When a (100) slab of In$_{2}$Pd$_{5}$Ge (Pbam, #55) (film thickness 5.6 Å) is calculated with r2SCAN+SOC (remark: doubtful: it includes the strain energy of another functional's geometry), the surface energy is 1.1 J/m2.

When a (110) slab of CoSnGe (F-43m, #216) (film thickness 18.7 Å) is calculated with HSE06 (remark: doubtful: it includes the strain energy of another functional's geometry), the surface energy is 1.1 J/m2.

We ran HSE12 on a (10-10) slab of PbCa$_{2}$Br$_{6}$ (P-31m, #162) (film thickness 12.6 Å) (remark: doubtful: it includes the strain energy of another functional's geometry) and found that its surface energy is 0.3 J/m2.

In experiments on Cu0.6Au0.4 (alloy), the mean surface energy is 0.93 J/m² (1123 K). We ran r2SCAN on the (0001) surface of Au2Cu3 (R-3m) (3.6 Å film) and found that its surface energy is 1.4 J/m2.

When the (10-10) surface of Pd2Ag7 (P-31m) (8.5 Å film) is calculated with r2SCAN, the surface energy is 1.3 J/m2.

When a (11-20) slab of InY$_{3}$Mg$_{2}$ (P-3m1, #164) (film thickness 10.6 Å) is calculated with optB86b-vdW (remark: doubtful: it includes the strain energy of another functional's geometry), the surface energy is 1.1 J/m2.

When a (11-20) slab of Pt$_{3}$Co (R-3m, #166) (film thickness 4.1 Å) is calculated with HSE06 (remark: doubtful: it includes the strain energy of another functional's geometry), the surface energy is 2.0 J/m2.

When a (101) slab of Al$_{2}$Co$_{3}$Mo (P4/mmm, #123) (film thickness 7.9 Å) is calculated with BLYP (remark: doubtful: it includes the strain energy of another functional's geometry), the surface energy is 2.2 J/m2.

We ran r2SCAN+rVV10 on a (10-10) slab of B8 aluminum phosphide (film thickness 12.4 Å) (remark: doubtful: it includes the strain energy of another functional's geometry) and found that its surface energy is 1.4 J/m2.

We ran LDA on a (100) slab of In$_{2}$Ag$_{4}$Au$_{3}$ (C2/m, #12) (film thickness 8.8 Å) (remark: doubtful: it includes the strain energy of another functional's geometry) and found that its surface energy is 1.4 J/m2.

When a (001) slab of NiIrMo$_{2}$Ge$_{2}$ (P-4m2, #115) (film thickness 6.3 Å) is calculated with MACE-MPA-0 (machine-learned potential), the surface energy is 1.7 J/m2.

We ran r2SCAN on a (0001) slab of yttrium(III) selenide (Y$_{2}$Se$_{3}$) (R-3c, #167) (film thickness 9.6 Å) and found that its surface energy is 0.2 J/m2.

When the (110) surface of Fe8Ir (I4/mmm) (12.1 Å film) is calculated with PBEsol, the surface energy is 3.0 J/m2.

We ran PBEsol on a (11-20) slab of BiHgAs (P3m1, #156) (film thickness 4.1 Å) and found that its surface energy is 0.3 J/m2.

When a (100) slab of Ag$_{2}$GeS$_{3}$ (Imm2, #44) (film thickness 7.6 Å) is calculated with PBEsol, the surface energy is 0.2 J/m2.

We ran PBEsol on a (100) slab of Ni$_{2}$TbB$_{2}$C (I4/mmm, #139) (film thickness 5.2 Å) and found that its surface energy is 2.5 J/m2.

We ran r2SCAN+rVV10 on a (010) slab of Ni$_{4}$Pt$_{3}$Fe (Immm, #71) (film thickness 5.6 Å) (remark: doubtful: it includes the strain energy of another functional's geometry) and found that its surface energy is 2.7 J/m2.

When the (0001) surface of Fe3Ni (R-3m) (6.5 Å film) is calculated with PET-OMat-S (machine-learned potential), the surface energy is 2.6 J/m2.

When a (001) slab of Pb$_{4}$CaS$_{5}$ (Immm, #71) (film thickness 10.4 Å) is calculated with LAK (remark: doubtful: it includes the strain energy of another functional's geometry), the surface energy is 0.6 J/m2.

When a (010) slab of BiSc$_{2}$SbO$_{8}$ (Cmmm, #65) (film thickness 6.9 Å) is calculated with SevenNet-l3i5 (machine-learned potential), the surface energy is 0.5 J/m2.

When a (100) slab of Pd$_{2}$Co (C2/m, #12) (film thickness 4.8 Å) is calculated with PET-OMat-S (machine-learned potential), the surface energy is 1.8 J/m2.

We ran PET-OMat-S (machine-learned potential) on the (110) surface of Sc2RuNi (Fm-3m) (8.9 Å film) and found that its surface energy is 1.6 J/m2.

When a (100) slab of CuPt$_{2}$Hf (I4/mmm, #139) (film thickness 7.9 Å) is calculated with PET-MAD-S 1.6 (machine-learned potential), the surface energy is 2.3 J/m2.

We ran rigid-ion Morse (force field) on a (10-10) slab of barium oxide (BaO) (P6$_{3}$/mmc, #194) (film thickness 11.7 Å) and found that its surface energy is 0.5 J/m2.